formula	space group	functional	V/N [Å³ per atom]
La2Bi	I4/mmm	r2SCAN+rVV10	33.8